First-principles data

Cu2BaO2 (I41/amd) was studied in vdW-DF3-opt1, where its calculated maximum gap around the Fermi energy equals 1.347 eV and its calculated occupied-unoccupied gap equals 1.347 eV. Within HSE06, the point defect Li_i⁰ in ordered In0.75Al0.25N (Pmm2) (32-atom host supercell) is found to have a calculated maximum gap around the Fermi energy of 1.121 eV and a calculated occupied-unoccupied gap of 0.000 eV. Within GW (G₀W₀@r²SCAN), low quartz (SiO2) is found to have a calculated maximum gap around the Fermi energy of 9.155 eV and a calculated occupied-unoccupied gap of 9.155 eV. In the lab, it shows a band gap of 8.9 eV (hexagonal, direct). Within LDA, LiN3 (R-3m) is found to have a calculated maximum gap around the Fermi energy of 3.135 eV and a calculated occupied-unoccupied gap of 3.135 eV. Fe substituting for Li (site 1 of 3) in Li7TaO6 (R3) (1 in 28) was studied in r²SCAN+rVV10 (remark: doubtful: the run may have ended in a false, metastable or unconverged electronic or spin state), where its calculated maximum gap around the Fermi energy equals 1.669 eV and its calculated occupied-unoccupied gap equals 0.000 eV. MoZnO4 (P2/c) was studied in HISS, where its calculated maximum gap around the Fermi energy equals 4.504 eV and its calculated occupied-unoccupied gap equals 4.504 eV. In the lab, it shows a band gap of 3.22 eV (wolframite). ordered In0.5Ga0.5Se0.75Te0.25 (Pm) was studied in LC-ωPBE+SOC, where its calculated maximum gap around the Fermi energy equals 5.263 eV and its calculated occupied-unoccupied gap equals 5.263 eV. In3Al3PAs5 (R3) was studied in LDA, where its calculated maximum gap around the Fermi energy equals 0.625 eV and its calculated occupied-unoccupied gap equals 0.625 eV. Within SOGGA, the point defect Ge_O (next to 2 Sc and 1 Ta) in wolframite-type TaScO4 (P2/c) (1/16 substitution) is found to have a calculated maximum gap around the Fermi energy of 1.516 eV and a calculated occupied-unoccupied gap of 0.532 eV. CaZnAsH (R-3m) was studied in HSE06, where its calculated maximum gap around the Fermi energy equals 1.483 eV and its calculated occupied-unoccupied gap equals 1.483 eV. Within TPSSh, AlIrRuZr (F-43m) is found to have a calculated maximum gap around the Fermi energy of 0.595 eV and a calculated occupied-unoccupied gap of 0.595 eV. Within HSE06, zinc-blende GaN is found to have a calculated maximum gap around the Fermi energy of 3.006 eV and a calculated occupied-unoccupied gap of 3.006 eV. When GaN (F-43m) is measured, the band gap is 3.28 eV (zincblende). Within HSEsol, the point defect Ge_Si⁰ in ordered Ge0.75Si0.25 (P21/m) (32-atom host supercell) is found to have a calculated maximum gap around the Fermi energy of 0.557 eV and a calculated occupied-unoccupied gap of 0.557 eV. Within r²SCAN+D3(BJ)-ATM, a neutral Na-on-Tl antisite in Na2LiTlCl6 (R3) (40-atom cell) is found to have a calculated maximum gap around the Fermi energy of 3.693 eV and a calculated occupied-unoccupied gap of 0.895 eV. WO3 (P-421m) was studied in BLYP, where its calculated maximum gap around the Fermi energy equals 1.071 eV and its calculated occupied-unoccupied gap equals 1.071 eV. In the lab, WO3 (phase not stated) shows a band gap of 2.8 eV (orthorhombic). ordered In0.4Al0.6Sb (I-4m2) was studied in HSE06, where its calculated maximum gap around the Fermi energy equals 1.345 eV and its calculated occupied-unoccupied gap equals 1.345 eV. Within PBEsol, the point defect Nb_Se in MgSeO4 (I-4) (1/8 substitution) is found to have a calculated maximum gap around the Fermi energy of 3.783 eV and a calculated occupied-unoccupied gap of 0.000 eV. Within HSEsol, RhNiF6 (R-3) (remark: doubtful) is found to have a calculated maximum gap around the Fermi energy of 1.839 eV. Within r2SCAN, Ba2GeO4 (P21/m) is found to have a calculated maximum gap around the Fermi energy of 4.630 eV and a calculated occupied-unoccupied gap of 4.630 eV. Al7P4Sb3 (R3) was studied in HSE06, where its calculated maximum gap around the Fermi energy equals 1.878 eV and its calculated occupied-unoccupied gap equals 1.878 eV. Within HSE06, a neutral Zn vacancy (site 2 of 4) in Mg4Zn4S7Se (P3m1) (48-atom cell) is found to have a calculated maximum gap around the Fermi energy of 2.675 eV, a calculated occupied-unoccupied gap of 0.053 eV, a net μ_spin per cell of 2 μB and a maximum site-projected spin moment of 0.373 μB. Within r²SCAN+rVV10, As substituting for Se (site 1 of 4) in Sn3Ge5Se5Te3 (Cm) (1 in 10) is found to have a calculated maximum gap around the Fermi energy of 0.753 eV and a calculated occupied-unoccupied gap of 0.000 eV. The point defect Na_La⁰ (site 1 of 2) in TaLa2NaO6 (R3) (30-atom host supercell) was studied in r2SCAN (remark: doubtful: the cell, or its vacuum, may be too small for this result), where its calculated maximum gap around the Fermi energy equals 3.231 eV and its calculated occupied-unoccupied gap equals 0.889 eV. Within r2SCAN, the point defect Tl_In in Al4GaInSb6 (Pm) (1/4 substitution) is found to have a calculated maximum gap around the Fermi energy of 0.894 eV and a calculated occupied-unoccupied gap of 0.894 eV.